{"formula": "amorphous 5:1:6 indium-gallium-zinc oxide", "case": "O atom (bonded to 4 Zn; 2.95 Å from the defect) at an O vacancy with one H 2.5 Å away (charge -1; as H on metal; the missing O was bonded to 2 In and 2 Zn; the metals nearest to the vacant site are In at 1.6 Å, In at 1.9 Å, In at 2.5 Å, Zn at 2.5 Å and Zn at 2.8 Å)", "xc": "r2SCAN", "remark": "such values missed their lab check; a learned potential made the glass; it may ionize in a larger cell; metals trap two of the electrons, and in HSE06 such forms are almost never as stable as charge +1; includes a lasting rearrangement of the glass", "¹⁷O quadrupole coupling constant (C_Q) [MHz]": -3.76, "asymmetry parameter η of the electric field gradient tensor": 0.57}
{"formula": "a-Ga-Zn-O (cation ratio Ga:Zn = 1:2)", "case": "O atom (bonded to 2 Ga and 1 Zn; 2.73 Å from the defect) at interstitial H (charge -1; as H on metal; nearest metals Zn at 1.6 Å, Zn at 2.0 Å, Zn at 2.4 Å, Ga at 2.5 Å and Ga at 2.9 Å)", "xc": "LAK on r2SCAN geometries", "remark": "such values missed their lab check; a learned potential made the glass; usually not the lowest form at this charge; includes a lasting rearrangement of the glass", "¹⁷O quadrupole coupling constant (C_Q) [MHz]": 4.29}
{"formula": "bare α-Al2O3 (0001) substrate", "case": "surface Al atom (bonded to 3 O, and to Cl of the adsorbate; 0.4 Å above the adsorbate-free surface's top heavy atom; Al-O 1.71 to 1.81 Å, Al-adsorbate Cl 2.23 Å) beside intact adsorbed SnCl4, adsorbate coverage of 0.73 per nm²", "xc": "r2SCAN ΔSCF on r2SCAN+rVV10 geometries", "remark": "its lab check passed, but had no case like this; partly dissociated, with a bond stretched by over 18%; at best metastable, as a reacted form is lower", "Al 2p3/2 BE shift from the substrate signal [eV]": 0.15, "initial-state component of the Al 2p3/2 binding energy shift with respect to the substrate line [eV]": -0.07, "final-state contribution to the Al 2p3/2 core-level shift relative to the substrate peak [eV]": 0.22}
{"formula": "a-In-Zn-O (cation ratio In:Zn = 2:1)", "case": "Zn atom (bonded to 5 O; to 4 O without the defect; 3.13 Å from the defect) at interstitial H (charge -1; as a hydroxyl; nearest metals Zn at 2.4 Å, Zn at 2.6 Å, In at 2.7 Å, In at 2.8 Å and In at 2.8 Å)", "xc": "r2SCAN", "remark": "such values missed their lab check; a learned potential made the glass; it may ionize in a larger cell; metals trap two of the electrons, and in HSE06 such forms are almost never as stable as charge +1; the sign means little, as η is near 1", "⁶⁷Zn C_Q [MHz]": -29.7, "asymmetry parameter η of the electric field gradient tensor": 0.98}
{"formula": "the reaction AlH(CH3)2Cl* + NiCl* → AlH(CH3)Cl* + Ni(CH3)Cl* on Al-terminated NiAl(100)", "xc": "optB88-vdW//rev-vdW-DF2", "remark": "this method puts whole depositions too far uphill; a bond is so stretched that an adsorbate may be little more than its pieces", "reaction energy relative to isolated adsorbed species, without coadsorbate interactions [eV]": -0.39}
{"formula": "initially clean TiN(100) with 2.8 F atoms added per nm²", "case": "recoil ejection of TiF from the surface, outward momentum normal to the surface imparted to the entire TiF moiety, attached via 5 Ti–N bonds with its Ti lying 1.82 Å beneath the topmost atom, 0.71 nm² simulation cell, 0 K", "xc": "r2SCAN+rVV10 on r2SCAN geometries", "remark": "not checked against measurements", "energy to remove a neutral TiF fragment to infinity without any relaxation [eV]": 8.60}
{"formula": "the gas-phase dissociation ScH(iPr)2 → Sc(iPr)2 + H", "xc": "PBE0-D3(BJ)//ωB97X-D3(BJ)", "remark": "not checked against measurements", "BDE at 0 K [eV]": 3.14}
{"formula": "stepped Ru(10-15) with one Ru atom at a depth of 0.8 Å replaced by Sc", "xc": "rev-vdW-DF2", "Δz of Sc from the topmost clean-surface atoms (positive outward) [Å]": -0.25, "off-site relaxation distance of scandium [Å]": 0.55, "Sc–Ru nearest-neighbour distance [Å]": 2.73, "Bader charge of the scandium atom [e]": 1.39, "maximum atomic displacement d_max in the host [Å]": 0.07}